Calculated properties

Q: What does r2SCAN+rVV10 give for Sc_ad on free-standing ML 2H-MoTe₂ (remark: the same atoms are lower as another defect; such values missed their lab check)?
A: The charge-state transition level (+/0) referenced to the VBM is 0.76 eV, the charge-state transition level (+/0) under the CBM is 0.41 eV, the ε(+1/0) − E_vac is -4.31 eV, the charge-state transition level (0/−) referenced to the VBM is 1.39 eV, the charge-state transition level (0/−) under the CBM is -0.22 eV and the ε(0/-1) − E_vac is -3.69 eV.

Task: estimate the hybrid DFT (HSE06) result for Ru in an interstitial position (Ruᵢ) in rock salt lead sulfide (remark: a lower state may be missing; spin-orbit coupling matters here, and is left out; less sure for a partly filled d or f shell; this method missed its lab check).
Answer: charge-state transition level (2+/0) referenced to the VBM 0.46 eV and charge-state transition level (2+/0) under the CBM 0.34 eV

Task: estimate the DD-r2SCAN result for C on Si's site next to Ti on Si's site in β-Si3N4 (P63/m) (net spin 0 μB at charge 0 and 1 μB at charge -1, in a metastable form at charge -1).
Answer: charge-state transition level (0/−) referenced to the VBM 3.92 eV and charge-state transition level (0/−) under the CBM 3.03 eV

Task: estimate the HSEsol result for an Y dopant on an Al site next to a Sc dopant on an Al site (Y_Al–Sc_Al) in aluminum nitride (most favourable atomic arrangement for each defect charge) (remark: the pair may not be bound; not checked against measurements).
Answer: charge-state transition level (+/0) referenced to the VBM 0.08 eV, pressure coefficient of the energy separation from the VBM up to the (+1/0) level 2 meV/GPa and pressure coefficient of EC − ε(+1/0) 41 meV/GPa

Q: What does DD-PBE0 on r2SCAN geometries give for an extra gold atom in organosilicate glass (SiCOH) in which every Si bears one methyl group (averaged over the lowest-energy site in each cell) (remark: not checked against measurements; the glass is a bond-switching model)?
A: The charge-state transition level (0/−) referenced to the VBM is 5.38 eV.

Q: What does DFT (r2SCAN) give for a Re dopant on a Mg site (Re_Mg) in magnesium oxide (total magnetic moment 2 μB for q = +1 and 1 μB for q = 0) (remark: this method missed its lab check)?
A: The charge-state transition level (+/0) referenced to the VBM is 3.88 eV and the charge-state transition level (+/0) under the CBM is 1.82 eV.

Q: What does DD-RSH-CAM give for a Se dopant on an O site (Se_O) in rhombohedral barium titanate?
A: The charge-state transition level (4+/2+) referenced to the VBM is 1.95 eV, the charge-state transition level (4+/2+) under the CBM is 3.24 eV, the charge-state transition level (2+/0) referenced to the VBM is 2.28 eV and the charge-state transition level (2+/0) under the CBM is 2.91 eV.

Task: estimate the DD-RSH-CAM result for a Cl dopant on an As site (Cl_As) in ordered AlSb₀.₅As₀.₅ (P4̄m2) (ordered alloy) (remark: spin-orbit coupling matters here, and is left out).
Answer: charge-state transition level (2+/0) referenced to the VBM 0.75 eV and charge-state transition level (2+/0) under the CBM 0.67 eV

Task: estimate the hybrid DFT (HSE06) result for Hf on Al's site in InAl3As4 (P-43m) (an ordered alloy) (remark: spin-orbit coupling matters here, and is left out; less sure for a partly filled d or f shell; this method missed its lab check).
Answer: charge-state transition level (+/0) referenced to the VBM 1.64 eV and charge-state transition level (+/0) under the CBM 0.51 eV

Task: estimate the DFT (r2SCAN) result for an Y dopant on a Zr site next to a C dopant on an O site (Y_Zr–C_O) in ordered Hf₀.₅Zr₀.₅O₂ (Pc) (chemically ordered alloy, most stable configuration at every charge state) (remark: its two charges lie on unlike sites or axes; not checked against measurements).
Answer: charge-state transition level (2+/+) referenced to the VBM 2.21 eV, pressure coefficient of the energy separation from the VBM up to the (+2/+1) level -15 meV/GPa and pressure coefficient of EC − ε(+2/+1) 28 meV/GPa

Q: What does r2SCAN with HSE06 band edges give for a Bi dopant on a B site (Bi_B) in zinc blende boron phosphide (remark: spin-orbit coupling matters here, and is left out)?
A: The charge-state transition level (+/0) referenced to the VBM is 1.33 eV and the charge-state transition level (+/0) under the CBM is 0.63 eV.

Task: estimate the rev-vdW-DF2 result for Ag adatom on free-standing monolayer InSe (remark: a carrier spreads over the cell; its spin or shape changed in this method; such values missed their lab check).
Answer: charge-state transition level (0/−) referenced to the VBM 1.82 eV, charge-state transition level (0/−) under the CBM -0.36 eV and ε(0/-1) − E_vac -4.33 eV